- one HF molecule on free-standing monolayer h-BN with a triangular nine-atom hole (six B and three N) whose 9 rim atoms each carry one H: r²SCAN+rVV10 (remark: r2SCAN+rVV10 missed its lab check on the few such cases measured; a lower path may be missing; only a gas that has settled in a well meets a barrier) ΔE (free gas → permeation TS) -0.187 eV
- single CH4 molecule on suspended graphene with a one-ring hexavacancy whose 6 edge carbons are substituted by nitrogen: RPBE-D3(0) on r²SCAN+rVV10 geometries (remark: r2SCAN+rVV10 missed its lab check on the few such cases measured; one such state, which may not be the lowest) energy relative to the free gas (dissociated and chemisorbed) -0.42 eV